Computed values

- CH₃* on Al-terminated Ni₂Al₃(10-11): rev-vdW-DF2 minimum bond length from adsorbed-species carbon to surface aluminum 2.00 angstrom, C–H bond distance in the adsorbate 1.10 angstrom